Computed values

Crystal & Case & Functional & Mo 3d5/2 binding energy (referenced to the Fermi level, calibrated to one measured line) [eV] & E$_{B}$(Mo 3d5/2) − E$_{B}$(substrate Mo 3d5/2) [eV] & Mo 3d5/2 core-level shift excluding final-state screening, relative to the same line of the substrate [eV] & Final-state component of the Mo 3d5/2 CLS (referenced to the substrate line) [eV] \\
\hline
bare Mo(110) surface & surface Mo atom (bonded to 10 Mo, and to Br of the adsorbate; level with the adsorbate-free surface's top heavy atom; one of 3 alike) beside adsorbed atomic Br, coverage 0.89 per nm² & r²SCAN ΔSCF on r²SCAN+rVV10 geometries & 227.72 & -0.18 & -0.01 & -0.17 \\